Formula; Space group; Case; Functional; Remark; Result
amorphous In-Ga oxide (In:Ga = 2:1); -; "O atom (bonded to 2 In and 2 Ga; 3.97 Å from the defect) at interstitial H (charge -1; as a hydroxyl; nearest metals In at 2.4 Å, In at 2.5 Å, In at 2.5 Å, In at 2.9 Å and Ga at 3.2 Å)"; r2SCAN; "not checked against measurements; a learned potential made the glass; it may ionize in a larger cell; metals trap two of the electrons, and in HSE06 such forms are almost never as stable as charge +1; includes a lasting rearrangement of the glass; without the cell's charged background, about 0.2 eV higher per unit of positive charge; with the core hole its sign may differ"; "initial-state O 1s binding energy relative to the average for oxygen in the defect-free film 0.70 eV; initial-state ΔBE(O 1s) vs. the same atom without the defect 0.33 eV"
In-Zn-O in the amorphous phase (In:Zn at. ratio 2:1); -; "Zn atom (bonded to 4 O; 3.69 Å from the defect) at an O vacancy holding one H (charge -1; as H on metal; the missing O was bonded to 3 In; nearest metals In at 1.8 Å, In at 2.0 Å, In at 3.0 Å, In at 3.5 Å and Zn at 3.5 Å)"; r2SCAN; "not checked against measurements; a learned potential made the glass; it may ionize in a larger cell; metals trap two of the electrons, and in HSE06 such forms are almost never as stable as charge +1; includes a lasting rearrangement of the glass; without the cell's charged background, about 0.2 eV higher per unit of positive charge; with the core hole its sign may differ"; "initial-state Zn 1s binding energy relative to the average for zinc in the defect-free film 0.14 eV; initial-state ΔBE(Zn 1s) vs. the same atom without the defect -0.14 eV"
initially bare β-Si3N4(10-10), then modified (added HF: 6.8 per nm²); -; recoil ejection of NH3 from the surface, kick along the outward normal to the group NH3 as a whole, which has no covalent bonds to the surface and whose N lies 0.69 Å below the highest atom, 1.32 nm² cell at 0 K, one trajectory after a recoil of 0.4899 eV; r2SCAN molecular dynamics; may be off, as the trajectory didn't conserve energy well; maximum substrate atom displacement at the moment of NH₃ escape 0.22 Å
EtNH2 adsorbed on bare monoclinic ZrO2(-111); -; associative (non-dissociative) adsorption at 0.75 nm⁻²; rev-vdW-DF2//r2SCAN+rVV10; -; adsorption energy E_ads (negative = exothermic) -1.42 eV
InGaZnO4; P2/m; S on O's site, Ga and Zn ordered in rows, charge 0, Cs symmetry; r2SCAN; the structure may be metastable in r2SCAN; "S-Ga bond distance at the defect site 2.223 Å; total spin magnetic moment 0 Bohr magnetons"
periclase (MgO); -; sodium-sodium pair (Na_Mg–Na_Mg), charge -1, spin 1/2, about C2v symmetry, nucleus: Mg with 6 O at 2.07 to 2.19 Å, 2.19 Å from the atom with the most spin, mean of 2 alike; r2SCAN on HSE06 geometries; "HSE06, which gave the structure, may spread the hole too far; the isotropic part lacks core polarization"; "²⁵Mg Fermi contact term a_iso 1.72 MHz; axial component b of the ²⁵Mg hyperfine tensor (A∥ = A_iso + 2b) -0.14 MHz"
Si₂N₂O; Cmc2₁; manganese at the silicon position, charge +1, spin 1, about C1 symmetry, nucleus: N with 1 Mn at 1.76 Å and 2 Si at 1.76 Å, 1.76 Å from the atom with the most spin, the higher in isotropic coupling's size of 2 such; DD-PBE0 on HSE06 geometries; the sign means little, as η is near 1; ¹⁴N nuclear quadrupole coupling constant 1.88 MHz
a free-standing (11-20) film of 6 cation layers cut from α (corundum, R-3c) Al2O3; -; indexed on a 4.8 × 4.8 × 13.0 Å cell, with 1 × (O replaced by 2 Cl) on each face per 36 Å² cell; r2SCAN+rVV10; not checked against measurements; "surface energy σ (mean of both faces, relative to the crystal and free HCl and H2O at 0 K) 1.8 J/m^2; relative energy with respect to bulk α (corundum-type, R3̄c) and isolated HCl and H₂O molecules at 0 K 330.6 meV per cation; oxygen-to-chlorine substitution energy of the bare film per O replaced by 2 Cl (reactant HCl, byproduct H₂O, negative if favorable) -1.653 eV; magnitude of the vacuum-level offset between the two faces 0.00 eV; ionization energy shift with respect to the bare film (referenced to the bulk band edge, average of both faces) -0.49 eV"
SiC; P6₃mc; 6H, uniaxial tensile stress along [21̄1̄0]; r2SCAN; -; "ε_trans along [0001] at ε_axial = +30% -3.3 %; ε_trans along [0001] at ε_axial = +32.5% -3.8 %; ε_trans along [0001] at ε_axial = +35% -4.2 %; ε_trans along [0001] at ε_axial = +37.5% -4.6 %"
tetragonal PbTiO3; P4mm; Rh on Pb's site; r2SCAN with HSE06 band edges; -; lower end of the stable charge-state range -1 e
Ga-Zn-O in the amorphous phase (Ga:Zn at. ratio 2:1); -; "Ga atom (bonded to 4 O; 3.59 Å from the defect) at interstitial H (charge -1; as H on metal; nearest metals Zn at 1.7 Å, Zn at 1.7 Å, Ga at 2.5 Å, Ga at 3.1 Å and Ga at 3.3 Å)"; LAK on r2SCAN geometries; "such values missed their lab check; a learned potential made the glass; usually not the lowest form at this charge; includes a lasting rearrangement of the glass"; NQCC C_Q for Ga-71 -6.5 MHz
HfZrO4; Pc; Sc on Hf's site next to interstitial H, net spin 1 μB at charge +1 and 0 μB at charge 0, in a metastable form at charge +1; DD-r2SCAN; "from an extrapolated curve; such values missed their lab check"; "lattice relaxation energy in charge state +1, starting from the relaxed structure of charge state 0 1.19 eV; Huang–Rhys factor on the q = +1 potential energy surface, starting from the q = 0 structure 31"
Si; Fd3̄m; Si-site Mo impurity at the Frank partial bounding an extrinsic stacking fault, Burgers vector 1/3⟨111⟩, line along ⟨110⟩, fault plane (111), core structure: 5/7 ring, with every atom fourfold, one defect per 15.4 Å of line; r2SCAN; -; "nearest-neighbor distance of Mo at the dislocation core, charge state 0 2.37 Å; Löwdin atomic charge of Mo at the dislocation core (defect charge state 0) 0.14 e; distance of the lowest-energy site from the dislocation core centre, charge state 0 1.1 Å; ΔV/V (Voronoi) of its most favorable site in the clean core (q = 0) -3.9 %"
pre-reaction complex of the gas-phase protolysis In(CH₃)₃ + CH₃SH → In(CH₃S)(CH₃)₂ + CH₄; -; 2S+1 = 1; PW6B95-D3(BJ)//ωB97X-D3(BJ); not checked against measurements; relative enthalpy at 298 K (vs. separated reactants) -37.8 kJ/mol
ceria (CeO₂); -; potassium at the cerium position; DD-RSH-CAM; r2SCAN misplaces the host's 4f levels; "(+1/−1) CTL above the VBM 1.82 eV; (+1/−1) CTL below the CBM 3.31 eV; (−1/−3) CTL above the VBM 1.93 eV; (−1/−3) CTL below the CBM 3.21 eV"
bare m-HfO₂(1̄11) surface; -; "C atom (bonded to H, 2 C and Zr; one of 5 alike) of intact adsorbed ZrCp(NMe2)3, adsorbed at a surface density of 0.76 × 10¹⁴ per cm²"; HSE06 ΔSCF on r2SCAN+rVV10 geometries; not checked against measurements; ΔEB(C 1s) relative to C(H, 2 C, Zr) in gaseous ZrCp(NMe2)3 -0.09 eV